Computed values

At the r²SCAN level, the 12 In atoms in amorphous In-Ga-Zn oxide (In:Ga:Zn = 1:3:2) (defect-free, quenched sample 5) (remark: not checked against measurements; a learned potential made the glass) shows a standard deviation over atoms of the initial-state In 1s shift of 0.26 eV, a lowest initial-state In 1s binding-energy shift (relative to their mean) of -0.41 eV and a highest initial-state In 1s binding-energy shift (relative to their mean) of 0.43 eV. According to r²SCAN, the 12 In atoms in amorphous 1:1:4 indium-gallium-zinc oxide (pristine structure from quench run 1) (remark: not checked against measurements; a learned potential made the glass) has a standard deviation over atoms of the initial-state In 1s shift of 0.29 eV, a lowest initial-state In 1s binding-energy shift (relative to their mean) of -0.58 eV and a highest initial-state In 1s binding-energy shift (relative to their mean) of 0.41 eV.